Calculated properties

1. Mo3Si (Pm-3n), Ta migration by the interstitial mechanism: PBEsol on r²SCAN geometries (remark: not checked against measurements) migration barrier in all three dimensions 1.99 eV, solution energy at the highest saddle point, relative to bulk Ta 9.22 eV, ΔE (true interstitial − most stable form, on a host atom's site) 1.47 eV, interstitial migration energy Em along a path that never takes a substitutional site 0.97 eV
2. bixbyite-phase In2O3(111) after hydroxylation, with 3.4 OH/nm² in bridging positions, N atom (in C9H17N2Zr; bonded to 2 C and Zr) of the adsorbed product of the step O-H* + ZrCp(NMe2)3 → O-Zr(C5H5)(NMe2)2* + HNMe2, coverage 0.56 per nm²: r²SCAN ΔSCF on r²SCAN+rVV10 geometries (remark: not checked against measurements; the product may have lower forms) N 1s BE shift relative to the average over 3 N atoms with 2 C and one Zr neighbor in free ZrCp(NMe2)3 molecules -0.24 eV, initial-state part of the N 1s shift (relative to N bonded to 2 C and Zr in gaseous ZrCp(NMe2)3, a mean over 3 such atoms) 0.93 eV, final-state (screening) part of the N 1s shift (relative to N bonded to 2 C and Zr in gaseous ZrCp(NMe2)3, a mean over 3 such atoms) -1.17 eV
3. gas-phase dissociative ionization e⁻ + V(SiMe3)Cl3 → VCl3 + SiMe3⁺ + 2 e⁻: r²SCAN-D4//ωB97X-D3(BJ) (remark: not checked against measurements) thermochemical threshold at 0 K 8.04 eV
4. single Zn adatom on bare C54-TiSi2(001), including any reaction with the surface: RPBE (remark: the same calculation in r2SCAN+rVV10 missed its lab check; may include a change of the surface itself; it reacts with the surface, and a lower structure may well be missing; the thin slab distorts; the surface is metastable, as it has a lower form) Eb = E_slab + E_atom − E_slab+atom 0.74 eV
5. the aqueous cleavage of the Si-O bond of SiF3-OSi(OH)3 (a cluster model of SiO2) by HF, 2 further explicit waters, etchant at 1 mol/L, associative path: DLPNO-CCSD(T)/CBS//B3LYP-D4 plus ωB97M-V/SMD solvation (remark: this method missed its lab check) largest free energy barrier at 25 °C measured from the reactants or any preceding minimum 51.7 kJ mol⁻¹, per-bond log10 TST rate (rate in s⁻¹) for 1 M etchant at T = 25 °C 3.7
6. pristine am-Al2O3 surface, C atom (bonded to H and 2 C) of intact adsorbed acetylacetone (enol), coverage 0.90 per nm²: HSE06 ΔSCF on r²SCAN+rVV10 geometries (remark: not checked against measurements; one small patch, and a learned potential made the glass; at best metastable, as a reacted form is lower) C 1s binding energy shift relative to C bonded to H and 2 C in gas-phase acetylacetone -0.36 eV
7. tantalum diboride (P6/mmm), Ca diffusing by the vacancy mechanism, on Ta's site, paired with a vacancy of Ta: RPBE on r²SCAN geometries (remark: the same calculation in r2SCAN missed its lab check) Q at fixed vacancy concentration 6.19 eV
8. monoclinic hafnium oxide (P2_1/c), La_Hf–Nb_Hf center, charge +2, spin 1, about C1 symmetry, nucleus: La with 7 O at 2.31 to 2.43 Å, part of the defect, 4.3 Å from the atom with the most spin: r²SCAN on HSE06 geometries spin density integrated over the atom's Voronoi cell 0.029 electrons